Q: What does ωB97X-D3(BJ) give for gaseous AsH(tBu)⁻ (singlet, anion of: (tert-butyl)hydridoarsenic)?
A: The E<sub>ZPE</sub> is 3.476 eV.

Task: estimate the ωB97X-D3(BJ) result for gaseous hfac⁺ (singlet, rearranged, cation of: the neutral radical of the hexafluoroacetylacetonato ligand) (remark: the ion is at best metastable).
Answer: E<sub>ZPE</sub> 1.782 eV

Task: estimate the ωB97X-D3(BJ) result for gaseous CMe⁻ (triplet, anion of: methylcarbon).
Answer: E<sub>ZPE</sub> 0.958 eV, lowest harmonic frequency 890 1/cm and largest harmonic wavenumber 2855 1/cm

Task: estimate the ωB97X-D3(BJ) result for gaseous SiMe2(OSiMe3) (name: dimethyl(trimethylsiloxo)silicon).
Answer: E<sub>ZPE</sub> 5.184 eV

Q: What does ωB97X-D3(BJ) give for gaseous Sc(NH2)3⁺ (doublet, cation of: triamidoscandium)?
A: The E<sub>ZPE</sub> is 2.006 eV.

Q: What does ωB97X-D3(BJ) give for gaseous Bi(vinyl)3⁺ (doublet, cation of: trivinylbismuth)?
A: The E<sub>ZPE</sub> is 3.421 eV.

Task: estimate the ωB97X-D3(BJ) result for gaseous C2H (name: ethynyl radical).
Answer: E<sub>ZPE</sub> 0.409 eV

Q: What does ωB97X-D3(BJ) give for gaseous WO2Me (name: methyldioxotungsten)?
A: The E<sub>ZPE</sub> is 1.117 eV, the lowest harmonic frequency is 88 1/cm and the largest harmonic wavenumber is 3183 1/cm.

Q: What does ωB97X-D3(BJ) give for gaseous IrO2Cl⁺ (doublet, cation of: chlorodioxoiridium)?
A: The E<sub>ZPE</sub> is 0.198 eV.

Q: What does ωB97X-D3(BJ) give for gaseous InMe2(OPh)⁺ (doublet, cation of: dimethyl(phenoxo)indium)?
A: The E<sub>ZPE</sub> is 4.529 eV.

Task: estimate the ωB97X-D3(BJ) result for gaseous ScH(NHMe)2⁻ (doublet, anion of: hydridobis(methylamido)scandium).
Answer: E<sub>ZPE</sub> 2.973 eV

Q: What does ωB97X-D3(BJ) give for gaseous Al(CH2SiMe3)Cl2⁻ (doublet, anion of: dichloro(trimethylsilylmethyl)aluminium)?
A: The E<sub>ZPE</sub> is 3.831 eV.

Q: What does ωB97X-D3(BJ) give for gaseous WI6⁻ (doublet, anion of: tungsten hexaiodide)?
A: The E<sub>ZPE</sub> is 0.099 eV, the lowest harmonic frequency is 14 1/cm and the largest harmonic wavenumber is 194 1/cm.

Task: estimate the ωB97X-D3(BJ) result for gaseous SnF4(C2H4) (name: (ethylene)tetrafluorotin).
Answer: E<sub>ZPE</sub> 1.691 eV

Task: estimate the ωB97X-D3(BJ) result for gaseous Ta(NtBu)F2⁻ (singlet, anion of: (tert-butylimido)difluorotantalum).
Answer: E<sub>ZPE</sub> 3.526 eV

Task: estimate the ωB97X-D3(BJ) result for gaseous (CH2SiH3)2⁺ (doublet, cation of: 1,4-disilabutane).
Answer: E<sub>ZPE</sub> 2.852 eV

Task: estimate the ωB97X-D3(BJ) result for gaseous BMe2Br⁺ (doublet, cation of: bromodimethylborane).
Answer: E<sub>ZPE</sub> 2.066 eV

Task: estimate the ωB97X-D3(BJ) result for gaseous Ru(EtCp)Et(CO)⁺ (doublet, cation of: carbonyl(ethyl)(ethylcyclopentadienyl)ruthenium).
Answer: E<sub>ZPE</sub> 5.906 eV

Task: estimate the ωB97X-D3(BJ) result for gaseous BiH2⁻ (singlet, anion of: bismuth dihydride).
Answer: E<sub>ZPE</sub> 0.263 eV

Q: What does ωB97X-D3(BJ) give for gaseous ZrCl2Br2⁻ (doublet, anion of: dibromodichlorozirconium)?
A: The E<sub>ZPE</sub> is 0.096 eV, the lowest harmonic frequency is 40 1/cm and the largest harmonic wavenumber is 362 1/cm.

Task: estimate the ωB97X-D3(BJ) result for gaseous BHF2 (name: difluoroborane).
Answer: E<sub>ZPE</sub> 0.488 eV

Task: estimate the ωB97X-D3(BJ) result for gaseous HfO2⁻ (doublet, anion of: hafnium dioxide).
Answer: E<sub>ZPE</sub> 0.119 eV

Q: What does ωB97X-D3(BJ) give for gaseous SiF3(OiPr) (name: trifluoro(isopropoxy)silane)?
A: The E<sub>ZPE</sub> is 2.980 eV.

Task: estimate the ωB97X-D3(BJ) result for gaseous ZrHF⁻ (doublet, anion of: fluorohydridozirconium).
Answer: E<sub>ZPE</sub> 0.141 eV

Q: What does ωB97X-D3(BJ) give for gaseous NMe3 (name: trimethylamine)?
A: The E<sub>ZPE</sub> is 3.295 eV.

Q: What does ωB97X-D3(BJ) give for gaseous SeH(OEt) (name: ethoxohydridoselenium)?
A: The E<sub>ZPE</sub> is 2.137 eV.

Q: What does ωB97X-D3(BJ) give for gaseous InH2(NH2)⁻ (doublet, anion of: amidodihydridoindium)?
A: The E<sub>ZPE</sub> is 0.940 eV, the lowest harmonic frequency is 163 1/cm and the largest harmonic wavenumber is 3579 1/cm.

Task: estimate the ωB97X-D3(BJ) result for gaseous Nb(O)Me2⁻ (triplet, anion of: dimethyloxoniobium) (remark: a ground state's spin is unsure).
Answer: E<sub>ZPE</sub> 1.891 eV

Task: estimate the ωB97X-D3(BJ) result for gaseous Fe(PF3)3⁺ (quartet, cation of: tris(trifluorophosphine)iron).
Answer: E<sub>ZPE</sub> 0.869 eV

Task: estimate the ωB97X-D3(BJ) result for gaseous LaS⁺ (singlet, cation of: lanthanum monosulfide).
Answer: E<sub>ZPE</sub> 0.033 eV and vibrational frequency (harmonic) 539 1/cm

Q: What does ωB97X-D3(BJ) give for gaseous MnI(CO)⁻ (quartet, anion of: carbonyliodomanganese)?
A: The E<sub>ZPE</sub> is 0.213 eV, the lowest harmonic frequency is 60 1/cm and the largest harmonic wavenumber is 1811 1/cm.

Q: What does ωB97X-D3(BJ) give for gaseous PF2Cl⁻ (doublet, anion of: chlorodifluorophosphine)?
A: The E<sub>ZPE</sub> is 0.138 eV.